Computed values

rev-vdW-DF2 gives LaCuGa₂ (No. 65) (9 GPa) a DOS within ~0.2 eV of E_F of 0.701 states/eV per atom.
GGA-PBEsol gives Cu₆Ir₃Pt (No. 187) (4 GPa) a DOS within ~0.2 eV of E_F of 0.926 states/eV per atom.
GGA-PBEsol predicts that BaZn4Si3 (P4/mmm) has a DOS within ~0.2 eV of E_F of 0.229 states/eV per atom.
WC predicts that rock salt TiN (No. 225) (-3.6% strain applied along the [111] axis) has a DOS within ~0.2 eV of E_F of 0.412 states/eV per atom and a Fermi-surface average of v_F of 7.079 10⁵ m/s.
rev-vdW-DF2 predicts that NbReS4 (P-6m2) (at 1 GPa) has a DOS within ~0.2 eV of E_F of 0.760 states/eV per atom.
revTPSS predicts that Hf₂TiVN₄ (No. 99) (-2.4% strain applied along the [100] axis) has a DOS within ~0.2 eV of E_F of 0.489 states/eV per atom.
DFT-LDA gives YNbAs₂Cl₂ (No. 187) (using the BiNbAs₂Cl₂ cell parameters) a DOS within ~0.2 eV of E_F of 0.741 states/eV per atom.
r2SCAN meta-GGA gives Zr₂TaMoC₄ (No. 12) ((100) in-plane biaxial strain of +3%, no out-of-plane cell relaxation) a DOS within ~0.2 eV of E_F of 0.377 states/eV per atom, an energy difference ΔE with respect to the unstrained lattice of 41.73 meV atom⁻¹ and an avg. in-plane stress (+ = tension) of 17.79 GPa.
GGA-PBE gives L12 TaCo₃ (No. 221) (-1.5% biaxial strain parallel to (111)) a DOS within ~0.2 eV of E_F of 0.866 states/eV per atom and a Fermi-surface average of v_F of 2.736 10⁵ m/s.
GGA-PBE gives ZrTiSi₄ (No. 38) ((001) in-plane biaxial strain of +3%, no out-of-plane cell relaxation) a DOS within ~0.2 eV of E_F of 0.272 states/eV per atom.
PW91 predicts that GaAlNAs (No. 156) (+2.4% strain applied along the [112̄0] axis) has a DOS within ~0.2 eV of E_F of 0.089 states/eV per atom.
LDA+SOC predicts that simple cubic Sb (remark: doubtful) has a DOS within ~0.2 eV of E_F of 0.484 states/eV per atom.
GGA-PBEsol gives YMoPt₂ (No. 38) (remark: doubtful: the average over energy may be far from the value at the Fermi level itself, and can even change the other way) a DOS within ~0.2 eV of E_F of 0.704 states/eV per atom and a Fermi-surface average of v_F of 2.687 10⁵ m/s.
rSCAN gives AgCu₅Sn₂ (No. 6) a DOS within ~0.2 eV of E_F of 0.252 states/eV per atom.
GGA-PBE gives delta2-MoN a DOS within ~0.2 eV of E_F of 0.834 states/eV per atom.
rev-vdW-DF2 predicts that In₄C₂Sn (No. 160) (+3% biaxial strain parallel to (0001)) has a DOS within ~0.2 eV of E_F of 0.337 states/eV per atom, an energy difference ΔE with respect to the unstrained lattice of 12.40 meV atom⁻¹ and an avg. in-plane stress (+ = tension) of 3.227 GPa.
r2SCAN meta-GGA gives LaTiO2S (P4/mmm) a DOS within ~0.2 eV of E_F of 0.373 states/eV per atom.
r2SCAN meta-GGA gives RuO2 (P42/mnm) (+2.4% biaxial strain in the (001) plane, other dimensions held) a DOS within ~0.2 eV of E_F of 0.537 states/eV per atom, an energy difference ΔE with respect to the unstrained lattice of 20.00 meV atom⁻¹ and an avg. in-plane stress (+ = tension) of 12.51 GPa.
GGA-PBE predicts that a nanosheet of Nb₂S₃Se has a DOS within ~0.2 eV of E_F of 0.814 states/eV per atom.
GGA-PBE gives Cu₅NiSn₂ (No. 25) a DOS within ~0.2 eV of E_F of 0.349 states/eV per atom.
GGA-PBE gives NaHgP (No. 129) (remark: doubtful) a DOS within ~0.2 eV of E_F of 0.044 states/eV per atom.
GGA-PBE predicts that Ti₄C₃N (No. 166) (+2.4% biaxial strain parallel to (0001)) has a DOS within ~0.2 eV of E_F of 0.199 states/eV per atom.
r2SCAN meta-GGA gives InSn (No. 67) ((100) in-plane biaxial strain of -4.5%, no out-of-plane cell relaxation) a DOS within ~0.2 eV of E_F of 0.465 states/eV per atom and a Fermi-surface average of v_F of 10.93 10⁵ m/s.
LDA (VWN) predicts that Ba₃Al₂Sn₂ (No. 71) has a DOS within ~0.2 eV of E_F of 0.391 states/eV per atom.